Computed values

With HSE, we obtain for KMnCr2O8 in P-1 a calculated VBM–CBM gap of 2.59 eV.
With r²SCAN, we obtain for Cs2LiIn3F12 in R-3m a calculated VBM–CBM gap of 5.24 eV.
With HSE, we obtain for SnGe2TeSe2 in Cmc2_1 a calculated VBM–CBM gap of 0.78 eV.
Calculations on Ba4NpHf3O12 in Im-3m with HSE yield a calculated VBM–CBM gap of 3.62 eV.
With HSE, we obtain for SrHgF5 in C2/c a calculated VBM–CBM gap of 1.30 eV.
Calculations on AgGe2BO6 in C2/c with HSE yield a calculated VBM–CBM gap of 3.57 eV.
Calculations on LiMgAlF6 in P321 with HSE yield a calculated VBM–CBM gap of 10.38 eV.
Calculations on Sc4NTe3 in Cmmm with HSE yield a calculated VBM–CBM gap of 0.00 eV.
With HSE, we obtain for Li2(N2H4)(BH4)2 in P212121 a calculated VBM–CBM gap of 7.74 eV.
With r²SCAN, we obtain for TlLu2F7 in Cmmm a calculated VBM–CBM gap of 5.70 eV.
Calculations on C4H7ON in P-1 with HSE yield a calculated VBM–CBM gap of 6.40 eV.
With HSE, we obtain for K2Li2PbO4 in C2/m a calculated VBM–CBM gap of 3.02 eV.
With HSE, we obtain for Pt3V2S8 in Pbam a calculated VBM–CBM gap of 0.79 eV.
With HSE, we obtain for Cs2CuI3Br in Immm a calculated VBM–CBM gap of 0.00 eV.
Calculations on Cs2MgPd3F12 in R-3m with HSE yield a calculated VBM–CBM gap of 0.00 eV.
Calculations on K2Mg2Se2S in C2/m with HSE yield a calculated VBM–CBM gap of 3.50 eV.
Calculations on Li5VCl8 in Cmmm with HSE yield a calculated VBM–CBM gap of 3.08 eV.
Calculations on CsInVBr6 in P312 with HSE yield a calculated VBM–CBM gap of 2.61 eV.
Calculations on SrCu2F8 in C2/m with HSE yield a calculated VBM–CBM gap of 3.47 eV.
With r²SCAN, we obtain for VAl in Cmmm a calculated VBM–CBM gap of 0.00 eV.
With HSE, we obtain for CsZnBP2O8 in P-1 a calculated VBM–CBM gap of 7.02 eV.
Calculations on Y2MgSe4 in Fd-3m with HSE yield a calculated VBM–CBM gap of 2.17 eV.
Calculations on Cr2P3TeO12 in Cc with HSE yield a calculated VBM–CBM gap of 2.04 eV.
Calculations on Sn21O6(OH)14Cl16 in R32 with r²SCAN yield a calculated VBM–CBM gap of 3.46 eV.
With HSE, we obtain for C14H18ClNO3 in P-1 a calculated VBM–CBM gap of 3.53 eV.
With HSE, we obtain for NaCuF5 in C2/c a calculated VBM–CBM gap of 2.41 eV.
Calculations on Y4PtIn3 in P4/mmm with r²SCAN yield a calculated VBM–CBM gap of 0.00 eV.
Calculations on Rb2CaVCl6 in Fm-3m with HSE yield a calculated VBM–CBM gap of 4.27 eV.
With HSE, we obtain for InGaCl4 in Pnma a calculated VBM–CBM gap of 4.47 eV.
Calculations on Li2UMoO6 in P1 with HSE yield a calculated VBM–CBM gap of 1.51 eV.
With HSE, we obtain for Cs3BaMg2Br9 in P-3m1 a calculated VBM–CBM gap of 4.90 eV.
With HSE, we obtain for Gd6WO12 in R-3 a calculated VBM–CBM gap of 4.39 eV.